DFT results

According to RPBE//rev-vdW-DF2, SiHN(C(CH3)(NCH(CH3)2))(CH(CH3)2)* → iPr-amd* + SiH* on Co(0001) (iPr-amd: N,N'-diisopropylacetamidinate) (remark: not checked against measurements) has a reaction energy (each species adsorbed separately) of 0.43 eV.
According to r2SCAN+rVV10//rev-vdW-DF2, the reaction Si(CH3)(OC(CH3)(CHC(CH3)(O)))* → acac* + SiCH3* on Ru(0001) (acac: acetylacetonate) (remark: not checked against measurements) has a reaction energy (each species adsorbed separately) of -0.08 eV.
At the rev-vdW-DF2 level, CH2CHC(ads) → CHCHC(ads) + H(ads) on Si-terminated NiSi2(111) (remark: not checked against measurements) shows a reaction energy (each species adsorbed separately) of 0.14 eV.
At the r2SCAN+rVV10//rev-vdW-DF2 level, the decomposition of adsorbed cyclic CH(SiCl3)CHCHCHCH to adsorbed cyclopentadienyl and adsorbed SiCl3 on the silicon-terminated (011) surface of IrSi (axes ordered b < a < c) (remark: not checked against measurements) shows a reaction energy (each species adsorbed separately) of -0.70 eV.